Calculated properties

compound	symmetry	system	theory	remark	VBM depth below vacuum [eV]
NaLaO2	I41/amd	(110) surface, 5.1 Å film	PBE+rVV10L	-	3.09
Bi2SSeTe	-	two-dimensional (2D) nanosheet	PBE	doubtful	5.86
HgTeWO6(1 0 0) surface	P-421m	film thickness 8.0 Å	PBE	-	7.43
CaInAlO4(11-20) surface	R3m	film thickness 8.5 Å	PBEsol	-	4.96